According to r2SCAN, a neutral vacant hafnium site (Va_Hf) in HfAg3S4 in P-43m (32-atom supercell, referenced to the pure elements) has a defect formation enthalpy ΔH_f of 8.25 eV.
According to HSE06, neutral interstitial hydrogen (H_i) in beryllium hydride in I-42d (supercell size: 48 atoms) has a calculated width of the largest electronic gap close to E_F of 3.268 eV and a calculated gap between the highest occupied and lowest unoccupied levels of 0.000 eV.